DFT results

DFT-r2SCAN predicts that RbBaFe4P4 [Cmmm] has a magnetization M of 0.00 μB/atom.
r²SCAN+rVV10 gives Fe2VBr6 [No. 10] a V/N of 24.5 A^3/atom.
DFT-r2SCAN predicts that Ce2PtAs2 [No. 194] has a max. atomic moment of 0.97 μB, a magnetization of 0.00 T, an absolute spin polarisation at the Fermi level of 0.0 % and a ferromagnetic stabilization energy relative to the lowest competing magnetic order of -16 meV per magnetic atom.
DFT-r2SCAN gives LiSnBO3 [No. 2] a V/N of 13.8 A^3/atom.
DFT-r2SCAN predicts that NbRhAs [No. 62] has a magnetization M of 0.00 μB/atom.
DFT-PBE gives NdCrO4 [No. 141] a formation energy per atom of -2.59 eV/atom.
DFT-HSE06 gives CsNa2BP2 [No. 8] a theoretical VBM–CBM gap of 2.66 eV.
DFT-r2SCAN gives MnRuIr [No. 123] a V/N of 13.6 A^3/atom.